First-principles data

When a defect pair of the O vacancy and B replacing Si in α-quartz SiO2 (μ_tot(q = +1) = 0 μB, μ_tot(q = 0) = 1 μB, q = 0 in a metastable atomic configuration) is calculated with DD-r2SCAN (remark: one vibration describes it poorly; from an extrapolated curve; such values missed their lab check), the HR factor, q = 0, starting at the q = +1 geometry is 220.